Computed values

When SrBaC4N4S4 (C2) is calculated with PET-OMat-S (machine-learned potential), the bulk modulus is 20 GPa. When Al_Ni in NiHfSi2 (Pmn21) (12.5% Al doping) is calculated with DFT-PBE, the density of states within about 0.4 eV of the Fermi level is 0.366 states/eV per atom. We ran DFT-r2SCAN on SiGe3O8 (P2) and found that its density is 5.896 g/cm³, its mean distance to the nearest neighbour is 1.821 Å, its lattice constant a is 4.256 Å, its lattice constant b is 5.260 Å, its lattice constant c is 4.705 Å and its β of the conventional cell is 90.62 °. We ran PBE0@PBE on In2AlP2As (Cm) and found that its calculated smallest direct gap is 2.312 eV. When ZnCdTe2 (R3m) is calculated with DFT (LDA), the lattice constant a is 4.395 Å, the lattice constant c is 21.49 Å, the density is 6.001 g/cm³, the mean distance to the nearest neighbour is 2.644 Å and the mean distance from Te to its 4 nearest neighbours is 2.692 Å. When an isolated sheet of GeBiSbTe4 (R3m) (1L) is calculated with rev-vdW-DF2 (remark: doubtful), the electron affinity is 5.01 eV. We ran PET-OMat-S (machine-learned potential) on MoGeSi (I4mm) and found that its bulk modulus is 175 GPa. When zirconium titanate (C2/m) is calculated with DFT-PBEsol, the volume is 13.2 Å³ per atom.